First-principles data

M06-2X predicts that Ga4AlAs5 [I-4] has a calculated band gap of 4.25 eV. In the lab, Al0.2Ga0.8As (alloy, F-43m) shows a band gap of 1.76 eV (film, low temperature, -400 mV bias, photocurrent onset).